Computed values

| compound | space group | functional | atomic volume [Å³ per atom] |
|---|---|---|---|
| Ta5Pd2 | I4/mmm, #139 | r2SCAN | 17 |
| CaInP | Pnma, #62 | r2SCAN+rVV10 | 25 |
| Ca2MnVO7 | Cm, #8 | r2SCAN+U | 15 |
| HgSnSe | Cmme | r2SCAN+rVV10 | 27 |
| SrMg2MoN4 | Pmn21 | r2SCAN | 15 |
| CaMg11Ag | C2/m, #12 | r2SCAN | 23 |
| Bi3AuSe2 | P-3m1, #164 | r2SCAN+rVV10 | 28 |
| CaI2·4H2O | P21/c, #14 | r2SCAN+rVV10 | 15 |
| CoCm7Cl12 | R-3, #148 | r2SCAN+U+rVV10 | 29 |
| MgSnF4 | P-1, #2 | r2SCAN | 13 |
| KNa2CuF6 | P21/c, #14 | r2SCAN | 14 |
| K2MgSiSe4 | I-42m, #121 | r2SCAN+rVV10 | 26 |
| SrTiGe3 | P63/mmc, #194 | r2SCAN | 21 |
| Ba3Se2Br2 | C2/m, #12 | r2SCAN+rVV10 | 42 |
| La2CuSnS5 | Cmc21, #36 | r2SCAN | 22 |
| Sc5CoAg2 | Pbam, #55 | r2SCAN | 20 |
| TlAg6O8(NO3) | Fmm2, #42 | r2SCAN | 13 |
| V5Ru6Zn | Cmmm, #65 | r2SCAN | 13 |
| Sc2Rh3O8 | C2/m, #12 | r2SCAN | 11 |
| CoGeAsO6 | C2/c, #15 | r2SCAN+U | 10 |
| CaNiSi2 | R-3m, #166 | r2SCAN | 17 |
| Ba2TeI | R-3m, #166 | r2SCAN+rVV10 | 42 |
| Ca3Co2Ge7 | Cmmm, #65 | r2SCAN | 19 |
| ZrTe2 | C2/m, #12 | r2SCAN+rVV10 | 27 |